Simulation summary

| Formula | System | Theory | Remark | Potential energy V (zero for the slab at rest with the projectile far away) [eV] |
|---|---|---|---|---|
| (100)-oriented Si slab with a 2×1 reconstruction and every dimer atom singly terminated by F | one impact of a neutral 25 eV Ne atom, incident along the normal, aimed at a point 0.1 Å from the highest Si atom, on a line that passes 0.59 Å from F 1.5 Å above the top and 0.10 Å from Si at the top, slab at 0 K, at the moment of the greatest force on the projectile | PBEsol on r2SCAN geometries | not checked against measurements; one trajectory, not a mean | 10.01 |
| clean W(110) | one impact of a neutral 50 eV Ar atom, incident along the normal, on a line that passes 1.57 Å from W at the top and 1.69 Å from W at the top, slab at 0 K, at the moment of the greatest force on the projectile | RPBE on r2SCAN geometries | not checked against measurements; one trajectory, not a mean | 34.61 |